Calculated properties

When the (103) surface of La2BiO2 in I4/mmm (ending in O over La2Bi) is calculated with DFT-r2SCAN, the outer atoms move out from slab middle (O) is -0.01 Å.
We ran DFT-r2SCAN on the (101) surface of SrMn2As2 in I4/mmm (ending in As over Mn) and found that its outer atoms move out from slab middle (As) is -0.03 Å.
We ran r²SCAN+rVV10 on the (001) surface plane of potassium amide in P21/m (2 H termination above N) and found that its outer atoms move out from slab middle (H) is 0.01 Å.
We ran r²SCAN+rVV10 on the (10-1) surface plane of C18H10Cl8CuF4N2S2 in P-1 (H termination above Cl) and found that its outer atoms move out from slab middle (H) is 0.30 Å.
We ran r²SCAN+rVV10 on the (10-11) surface of Bi8Se3 in R-3m (ending in Se over Bi, Bi and Bi) and found that its outer atoms move out from slab middle (Se) is -0.39 Å.
We ran DFT-r2SCAN on the (100) surface of BaGd2PdO5 in P4/mbm (ending in Gd over 2 O) and found that its outer atoms move out from slab middle (Gd) is -0.27 Å.
When the (001) surface plane of Ca3Au3In in Pnma (CaAu termination above Au) is calculated with DFT-r2SCAN, the outer atoms move out from slab middle (Au) is -0.04 Å and the outer atoms move out from slab middle (Ca) is -0.17 Å.
When the (100) surface of ReOF4 in C2/c (ending in 2 F over OF) is calculated with r²SCAN+rVV10, the outer atoms move out from slab middle (F) is 0.01 Å.
We ran DFT-r2SCAN on the (102) surface plane of AgBSe2 in I-42d (Se termination above Ag2B2Se2) and found that its outer atoms move out from slab middle (Se) is 0.25 Å.
We ran r²SCAN+rVV10 on the (011) surface plane of Y3C in Immm (half a plane of Y termination above Y and C) and found that its outer atoms move out from slab middle (Y) is -0.24 Å.
We ran DFT-r2SCAN on the (110) surface of PtAlSi in F-43m (ending in PtAlSi over PtAlSi) and found that its outer atoms move out from slab middle (Pt) is -0.10 Å, its outer atoms move out from slab middle (Al) is -0.07 Å and its outer atoms move out from slab middle (Si) is -0.08 Å.
We ran DFT-r2SCAN on the (213) surface plane of scheelite-type silver pertechnetate in I41/a (O termination above O, AgO2 and Tc) and found that its outer atoms move out from slab middle (O) is 0.22 Å.
When the (110) surface plane of VAu5 in Cmmm (half a plane of Au termination above Au and Au) is calculated with DFT-r2SCAN, the outer atoms move out from slab middle (Au) is -0.20 Å.
We ran r²SCAN+rVV10 on the (11-20) surface plane of tellurium in R-3 (Te termination above Te and Te) and found that its outer atoms move out from slab middle (Te) is -0.07 Å.
We ran r²SCAN+rVV10 on the (01-1) surface plane of VO(S2O7)(SO4) in P-1 (O termination above 2 O, S, O, VO, O, O, O and S) and found that its outer atoms move out from slab middle (O) is 0.02 Å.
We ran DFT-r2SCAN on the (011) surface plane of SrLuCuSe3 in Cmcm (Cu termination above Se) and found that its outer atoms move out from slab middle (Cu) is -0.37 Å.